With DD-PBE0, we obtain for orthorhombic O2 S1 (Aea2, orthorhombic) (P = 2 GPa) a calculated smallest direct gap of 6.976 eV.

With WC, we obtain for monoclinic ordered Mg0.5Zn0.25Cd0.25O (C2/m, monoclinic) a calculated smallest direct gap of 2.229 eV.

With WC+SOC, we obtain for tetragonal Al1 Au2 B1 Se4 (I-4, tetragonal) a calculated smallest direct gap of 0.199 eV.

With DD-r2SCANH, we obtain for monoclinic C3 F1 N1 (P21/m, monoclinic) (P = 3 GPa) a calculated smallest direct gap of 7.494 eV.

With HSE06, we obtain for tetragonal Ba3 Pb1 S4 (P4/mmm, tetragonal) a calculated smallest direct gap of 2.124 eV.

Calculations on CaPbHgO2Cl2 (Cm) with DD-RSH-CAM yield a calculated smallest direct gap of 4.905 eV.

Calculations on BiScTe3 (R3m) with r2SCAN yield a calculated smallest direct gap of 0.682 eV.

Calculations on monoclinic ordered Sn0.375Ge0.625Se (Cm, monoclinic) (Cm configuration, 75% heteroatomic pairs) with sX-LDA yield a calculated smallest direct gap of 1.092 eV.

With PBEsol, we obtain for rhombohedral Mg1 Pb4 Se4 Te1 (R3m, rhombohedral) a calculated smallest direct gap of 0.251 eV.

Calculations on triclinic C4H5N3O2 (P1, triclinic) (P = 1 GPa) with HSE06+D3 yield a calculated smallest direct gap of 3.228 eV.

With GW (G0W0@r2SCAN), we obtain for trigonal ordered W0.5Mo0.5Se0.25Te1.75 (P3m1, trigonal) (+2% strain applied along the [1-100] axis) a calculated smallest direct gap of 0.770 eV.

With HSE06, we obtain for orthorhombic Mg1 Pb3 S4 (Cmmm, orthorhombic) a calculated smallest direct gap of 0.783 eV and a median energy of the optical transitions of 4.260 eV.